Calculated properties

amorphous InGaZnO4 cooled from the melt at 3 K/ps, O atom (bonded to 1 In and 2 Ga; 3.61 Å from the defect) at an O vacancy holding one H (charge -1; as H on metal; the missing O was bonded to 3 Ga; nearest metals Ga at 1.9 Å, Ga at 2.4 Å, Ga at 2.5 Å, Ga at 2.7 Å and Zn at 3.4 Å) / DFT (r2SCAN) (remark: not checked against measurements; a learned potential made the glass; it may ionize in a larger cell; metals trap two of the electrons, and in HSE06 such forms are almost never as stable as charge +1; without the cell's charged background, about 0.2 eV higher per unit of positive charge; with the core hole its sign may differ) / initial-state O 1s binding energy relative to the average for oxygen in the defect-free film 0.01 eV / change in the atom's initial-state O 1s binding energy on introducing the defect 0.07 eV